r2SCAN+rVV10 predicts that Fe_4/CH$_{3}$–Si(111) (one CH$_{3}$ on each top-layer Si atom) (lowest flat-lying form) (remark: may include a change of the surface itself; an atom lies within the surface; the lowest form lies wholly beneath the top layer; the flat form isn't level) has a r$_{min}$(Fe-Fe) within the cluster of 2.56 Å, a d$_{min}$ to surface Si of 2.32 Å, a net Hirshfeld spin moment of the cluster of 0.0 μB and a metal–support adhesion energy of the whole cluster, with the free cluster held in its adsorbed shape (positive if bound) of 9.26 eV.

transition-state theory on HSE06-D3(BJ)//r2SCAN+rVV10 with a CCSD(T) cluster correction predicts that the etch step (*N)2(*NH)SiF + CF4(g) → (*N)2SiF2 + *NH(CF3) (CF4 breaking the Si-N back bond (to *NH)) on (0001) face of beta-Si$_{3}$N$_{4}$ bearing 6.0 fluorine atoms and 6.0 NH groups per square nanometer (1.50 nm² cell) (remark: r2SCAN+rVV10 missed its lab check on barriers; a structure isn't fully relaxed) has a log10 of the reaction rate per free site in s⁻¹ from the gas phase at 1 Torr and 25 °C of -83.4, a log10 of the reaction rate per free site in s⁻¹ from the gas phase at 1 Torr and 250 °C of -46.9, a log10 of the reaction rate per free site in s⁻¹ from the gas phase at 1 Torr and 600 °C of -27.3, a log10 of the elementary-step rate constant in s⁻¹ from the adsorbed state at T = 25 °C of -75.7 and a log10 of the elementary-step rate constant in s⁻¹ from the adsorbed state at T = 250 °C of -38.4.

TASK gives Si$_{2}$N$_{2}$O/Si(001) interface with a nearby oxygen vacancy (4.0 Å into the amorphous Si2N2O from interface 1, at a site bonded to 2 Si) (remark: one site in one model; shallow levels aren't counted) an equilibrium charge state for any Fermi level position in the Si gap of 0.00 e.

DD-r2SCAN gives the Mg-H pair (Mg$_{Al}$–H$_{i}$) in 2H-aluminum nitride (net spin 1 μB at charge -1 and 0 μB at charge -2) (remark: one charge is never the lowest (negative U); the pair isn't bound at some charges) a ΔQ (-1/-2) of 1.53 amu^½ Å and a largest atom displacement on changing charge state, -1/-2 of 0.32 Å.

a mean-field microkinetic model on optB88-vdW//rev-vdW-DF2 (worse than guessing on published processes) gives thermal ALD of RuSi on Ru/Si-terminated CsCl-type RuSi(110) from [RuCl2(CO)3]2, then SiH3N(CH3)2 (doses: 10 Pa for 2 s then 100 Pa for 10 s, with 5 s purges) (remark: this model missed its lab check; growth from the precursor alone may be false; the model has no sink for the precursor's carbon, so any that stays limits growth; some by-products' volatility is assumed; saturation is unsure, as dense layers rebuild the surface; self-limited growth, off the film's composition, with solid C favoured) a net Ru deposition per ALD cycle at 200 °C of 7.3 atoms/nm² and a net Si deposition per ALD cycle at 200 °C of 11 atoms/nm².

r2SCAN gives interstitial B in CoSi2 (Fm-3m) (most stable site, B takes a site of Co and pushes that atom out, B next to 8 Si, host Co displaced off the lattice sites) a Bader charge on B of -1.62 e and a B Bader volume of 12.7 Å³.

LAK + defect scattering theory predicts that interstitial C next to a vacancy of Al in Al3Ni (Pnma) (vacancy on the 4c Al site) (remark: not checked against measurements) has a direction-averaged residual resistivity per atomic percent in the dilute limit of 33.4 μΩ cm per at.%.

ωB97M-V/SMD//B3LYP-D4 gives the aqueous cleavage of the Si-Si bond of Si(NH2)3-SiH3 (a cluster model of silicon-rich nitride) by water (3 further explicit waters, in pure water, associative path) (remark: this method missed its lab check) a gas-phase electronic contribution to the activation free energy at 25 °C of 59.3 kJ/mol, a solvation part of ΔG$_{act}$ (continuum model, T = 25 °C) of -38.9 kJ/mol, a zero-point energy contribution to the Gibbs free energy of activation at 25 °C of 7.4 kJ/mol, a thermal enthalpy contribution to ΔG‡ at 25 °C of -1.6 kJ/mol and a −TΔS‡ at 25 °C of 46.8 kJ/mol.

HSE06 predicts that the Al-Al pair (Al$_{Zr}$–Al$_{Zr}$) in HZO (Pc) (polar orthorhombic phase, Hf and Zr in alternate (001) planes, charge -1, spin 1/2, about C1 symmetry, nucleus: O with 1 Al at 2.04 Å, 1 Zr at 2.04 Å, 1 Hf at 2.14 Å and 1 O at 2.24 Å, 2.24 Å from the atom with the most spin) (remark: this charge is never the stable one) has a site-projected net spin of p character (PAW sphere) of 0.183 electrons.

HSE06 on r2SCAN geometries predicts that a Zn atom (bonded to 4 O; 3.61 Å from the defect) at interstitial H (charge -1; as H on metal; nearest metals Zn at 1.7 Å, In at 1.9 Å, Zn at 2.2 Å, Zn at 3.3 Å and In at 3.5 Å) in amorphous oxide with a metal composition of In:Ga:Zn = 5:1:6 (remark: such values missed their lab check; a learned potential made the glass; usually not the lowest form at this charge) has a C_Q(⁶⁷Zn) of 21.4 MHz.

RPBE//rev-vdW-DF2 gives the reaction CHCCH* → CHC* + CH* on the Ni/Si termination of NiSi(111) precovered by O at 13.0 per nm² (1.16 nm² cell) (remark: the surface itself rearranges; the layer rearranges into a lower form than its reference; the layer has a lower arrangement that the search missed; the barrier may be too high, as the path starts above the reactants' lowest state; counts from the reactant's rearranged layer; the top may be too high, as its layer is in a higher form than the reactant's; may include a further rebuilding of the surface) an energy barrier for the surface reaction from the adsorbed initial state of 2.46 eV.

r2SCAN+rVV10 gives the band of the symmetric Ru-C stretch of C bonded to O and Ru (one mode per cell) at the reacting site after the step O-H* + RuCpEt(CO)2 → O-Ru(C5H5)(CO)2* + C2H6 on alpha-cristobalite SiO$_{2}$ (101) surface carrying 4.9 × 10¹⁴ single silanols/cm² (1.6 nm² cell) (remark: not checked against measurements; the product may have lower forms; less sure, as it couples to atoms that were held) a per-cell infrared absorption intensity for light polarized normal to the surface of 0.0 km/mol.

transition-state theory on rev-vdW-DF2//r2SCAN+rVV10 gives the reaction CH3* + H* → CH4(g) (recombinative desorption) at two bonded surface atoms (Ga-CH3 and N-H) on otherwise clean GaN(10-10) under −1.5% in-plane strain (1.28 nm² cell) (remark: r2SCAN+rVV10 missed its lab check on barriers) a common logarithm of the reaction rate constant over the barrier (s⁻¹) at T = 700 °C of 1.6, a common logarithm of the reaction rate constant over the barrier (s⁻¹) at T = 900 °C of 3.6 and a common logarithm of the reaction rate constant over the barrier (s⁻¹) at T = 1100 °C of 5.0.

DD-PBE0 on HSE06 geometries gives Fe incorporated on the La sublattice (Fe$_{La}$) in hexagonal lanthanum oxide (charge +1, spin 3, about Cs symmetry, nucleus: Fe with 4 O at 1.90 to 1.92 Å, part of the defect and with the most spin) an atomic spin population (Voronoi partitioning) of 4.163 electrons.

DD-PBE0 on HSE06 geometries predicts that B on Si's site next to Ti on Hf's site in HfSiO4 (I41/amd) (charge 0, spin 1/2, about Cs symmetry) (remark: a lower, rearranged state exists) has a total spin population on the B atoms of 0.00 electrons, a total spin population on the Hf atoms of -0.01 electrons, a total spin population on the O atoms of 1.04 electrons, a total spin population on the Si atoms of 0.00 electrons and a total spin population on the Ti atoms of -0.03 electrons.

DD-r2SCAN + one-dimensional multiphonon theory with HSE06 coupling predicts that Ru on Si's site in 3C-SiC (F-43m) (net spin 1 μB at charge +1 and 0 μB at charge 0) (remark: other routes probably dominate; such values missed their lab check badly, and real capture can be far faster) has a hole capture cross-section σ$_{p}$ at 300 K via direct multiphonon emission, defect charge q = 0 before capture of 3.2e-24 cm².

ωB97M-V/SMD//B3LYP-D4 predicts that the aqueous cleavage of the Si-H bond of SiH(OH)2-H by OH⁻ (3 further explicit waters, etchant at 1 mol/L, associative path) (remark: this method missed its lab check) has a gas-phase electronic contribution to the activation free energy at 25 °C of 33.9 kJ/mol, a solvation part of ΔG$_{act}$ (continuum model, T = 25 °C) of 11.9 kJ/mol, a zero-point energy contribution to the Gibbs free energy of activation at 25 °C of -3.1 kJ/mol, a thermal enthalpy contribution to ΔG‡ at 25 °C of -2.5 kJ/mol and a −TΔS‡ at 25 °C of 5.7 kJ/mol.

RPBE//rev-vdW-DF2 gives the surface step Al(C$_{2}$H$_{5}$)$_{3}$(ads) → Al(C$_{2}$H$_{5}$)$_{2}$(ads) + C$_{2}$H$_{5}$(ads) on Al/Ni-terminated NiAl(110) with a preadsorbed iPr-amd coverage of 0.6 nm⁻² (1.64 nm² cell, iPr-amd: N,N'-diisopropylacetamidinate) an apparent activation energy relative to the gas-phase reactant of 0.57 eV.

r2SCAN+rVV10 on r2SCAN geometries gives an extra Sn atom in amorphous LaAlO3 (charge +4, Fermi level at mid-gap, mean over cells' lowest sites) (remark: not checked against measurements; a learned potential made the glass) a solution energy referenced to bulk Sn of 1.44 eV and an insertion energy relative to an isolated Sn atom of -1.95 eV.

PBE0-D3(BJ)//ωB97X-D3(BJ) gives gas-phase abstraction from Al(CH$_{3}$)$_{3}$ by atomic bromine to form Al(CH$_{2}$)(CH$_{3}$)$_{2}$ and HBr a Δ$_{r}$H(298 K) of 41.6 kJ/mol.

LAK on r2SCAN geometries gives a Zn atom (bonded to 4 O; 3.97 Å from the defect) (the higher in coupling of 2 such) at an O vacancy (charge 0; the missing O was bonded to 1 Ga and 3 Zn; nearest metals Zn at 1.4 Å, Zn at 1.8 Å, Zn at 1.9 Å, Ga at 3.0 Å and Zn at 3.4 Å) in amorphous Ga-Zn oxide (Ga:Zn = 1:5) (remark: such values missed their lab check; a learned potential made the glass; includes a lasting rearrangement of the glass) a C_Q(⁶⁷Zn) of -11.7 MHz.

HSE06 gives Y on Ti's site next to interstitial H in anatase TiO2 (I41/amd) (charge +1, spin 1/2, about Cs symmetry, nucleus: Ti with 6 O at 1.82 to 2.13 Å, 2.13 Å from the atom with the most spin) (remark: a lower, rearranged state exists) an isotropic HFCC of titanium-47 of 2.82 MHz, a dipolar hyperfine constant T for ⁴⁷Ti (A∥ = a$_{iso}$ + 2T) of -0.15 MHz, a ⁴⁷Ti quadrupolar coupling constant of 28.1 MHz, a η of 0.56, an atomic spin population (Voronoi partitioning) of -0.020 electrons and a spin-up minus spin-down s occupation in the atom's PAW sphere of -0.001 electrons.

harmonic transition-state theory on RPBE//rev-vdW-DF2 predicts that Ru(acac)3 + O → Ru(acac)2 + CH$_{3}$C(O)$_{2}$CHC(CH$_{3}$)O, all adsorbed on Ru(10-11) (acac: acetylacetonate) (remark: close to its periodic image, so may depend on the cell's size; the saddle is only one stage's, and another may be higher; the barrier may be far too high, as the path may not begin at the reactant's lowest pose; DFT didn't follow the whole path) has a log10 of the forward rate constant in site⁻¹ s⁻¹ at 200 °C and unit coverages of -4.5, a log10 of the forward rate constant in site⁻¹ s⁻¹ at 300 °C and unit coverages of -1.3 and a log10 of the forward rate constant in site⁻¹ s⁻¹ at 400 °C and unit coverages of 0.9.

transition-state theory on RPBE//r2SCAN+rVV10 predicts that the reaction O-SiMe2(NMe2)* + H2O → O-SiMe2(OH)* + HNMe2 (co-reactant's ligand exchange; following O-H* + SiMe2(NMe2)2 → O-SiMe2(NMe2)* + HNMe2; the grafted Si is bonded to one O of the surface) on a-InGaZnO$_{4}$ at a surface coverage of 6.9 OH/nm² (1.16 nm² cell) (remark: r2SCAN+rVV10 missed its lab check on barriers; a higher saddle may lie on the way; one patch of a glass that a learned potential made) has a log10 of the reaction rate per free site (s⁻¹) from the gas phase at 1 Torr and 100 °C of -11.2, a log10 of the reaction rate per free site (s⁻¹) from the gas phase at 1 Torr and 200 °C of -8.6, a log10 of the reaction rate per free site (s⁻¹) from the gas phase at 1 Torr and 300 °C of -6.8 and a log10 of the reaction rate per free site (s⁻¹) from the gas phase at 1 Torr and 400 °C of -5.6.